F-modified α-Al2O3(0001) with 15.3 nm⁻² bridge-bonded F, after 2:1 F-for-O substitution of 0.7 O nm⁻², 1.37 nm² surface cell by r2SCAN+rVV10 (remark: a rebuilt layer, which a real surface needn't reach; from a provisional projection) → average ICOHP between added F and its bonded Al neighbors (3 in all, at least one more than 0.6 Å above it) -3.80 eV, mean fluorine–aluminum bond order from ICOBI for added fluorine that is 3-fold coordinated by aluminum and sits over 0.6 Å below at least one of those atoms 0.27